First-principles data

- spinel germanium(IV) nitride, substitutional Cr on the Ge site (Cr_Ge), on the 8a site, fractional coordinates 0.12, 0.12, 0.12: r²SCAN with HSE06 band edges (remark: further charges may be stable) (2+/0) defect level above the top of the valence band 1.22 eV, (2+/0) defect level below the bottom of the conduction band 2.22 eV, (0/1-) defect level above the top of the valence band 2.67 eV, (0/1-) defect level below the bottom of the conduction band 0.77 eV, (1-/2-) defect level above the top of the valence band 3.42 eV, (1-/2-) defect level below the bottom of the conduction band 0.02 eV
- β-trisilicon tetranitride [P63/m], Ti–Si defect pair (Ti_Si–Si_N): HSE06 defect magnetic moment μ in the q = +3 state 2 Bohr magnetons, defect magnetic moment μ in the q = +1 state 0 Bohr magnetons, defect magnetic moment μ in the q = 0 state 1 Bohr magnetons, defect magnetic moment μ in the q = -2 state 1 Bohr magnetons